1. MoO₃, isolated sheet: revTPSS E_vac − E_CBM 6.50 eV